Simulation summary

CaPbGe in Cmcm; DFT-r2SCAN; theoretical density 6.44 g/cm³; cohesive energy (E_coh) 3.35 eV per atom; density of states at the Fermi level 0.457 per eV per atom